Calculated properties

Formula & Space group & Method & Formation energy [eV atom⁻¹] & observed \\
\hline
CaSc$_{2}$O$_{4}$ & Pmmn & r2SCAN meta-GGA & -3.62 & - \\
FeGaO$_{3}$ & P6$_{3}$/mmc & r2SCAN+U & -1.82 & - \\
Co4IrGa8 & P4/mmm & r2SCAN meta-GGA & -0.23 & - \\
AgPSe & Pnma & r2SCAN+rVV10 & -0.06 & - \\
ZrGaSi$_{2}$ & P$\bar{1}$ & r2SCAN meta-GGA & -0.45 & - \\
Mn$_{6}$PbSn & P$\bar{6}$m2 & r2SCAN meta-GGA & 0.06 & - \\
CaGaAlSe$_{4}$ & P4/nbm & r2SCAN+rVV10 & -1.27 & - \\
Li6Mn2ON2S & Pc & r2SCAN meta-GGA & -1.10 & - \\
Cu$_{5}$GaO$_{4}$ & P$\bar{3}$m1 & r2SCAN meta-GGA & -0.86 & - \\
Ga$_{3}$WN$_{5}$ & R3m & r2SCAN meta-GGA & -0.38 & - \\
PtRh$_{2}$Se$_{5}$ & P2$_{1}$/c & r2SCAN+rVV10 & -0.39 & - \\
Al2Ge & P4/nmm & r2SCAN meta-GGA & 0.18 & - \\
Cu2Zr2O5 & P21/c & r2SCAN meta-GGA & -2.60 & - \\
AlN & P6$_{3}$/mmc & r2SCAN meta-GGA & -1.29 & AlN (P63mc): formation enthalpy = -76.1 kcal/mol (298 K, dissociation pressure) \\
La2CuNiO5 & C2/m & r2SCAN+U & -2.52 & - \\
BaCaPtAs$_{2}$ & C2/m & r2SCAN meta-GGA & -1.18 & - \\
FeSb$_{3}$O$_{6}$ & P2$_{1}$/c & r2SCAN+U+rVV10 & -1.50 & - \\
Zn$_{3}$CoTaN$_{4}$ & P2$_{1}$/c & r2SCAN meta-GGA & -0.34 & - \\
Ba2CuSe3 & Pnma & r2SCAN meta-GGA & -1.61 & - \\
YNbCo & P$\bar{6}$2m & r2SCAN meta-GGA & 0.06 & - \\
Ti3O5 & Cmcm & r2SCAN meta-GGA & -3.23 & Ti3O5 (monoclinic, C2/m): formation enthalpy = -2461 kJ/mol (298 K) \\
ScVN$_{2}$ & Fd$\bar{3}$m & r2SCAN meta-GGA & -1.72 & - \\
YSnRuO$_{6}$ & P$\bar{3}$1c & r2SCAN meta-GGA & -2.12 & - \\
HgGeMoBr$_{6}$ & P$\bar{1}$ & r2SCAN+rVV10 & -0.61 & - \\